Zr4AsP3Te2Se2 (P1) / GGA-PBEsol / volume 20.1 A^3/atom
HfSi2C3 (Pmm2) / LAK (remark: doubtful: it includes the strain energy of another functional's geometry) / formation energy -0.12 eV per atom